* MgPd4Au intermetallic in Cmmm: DFT-r2SCAN bulk modulus 154 GPa
* NaCl-type NdTe: r2SCAN+rVV10 bulk modulus 66 GPa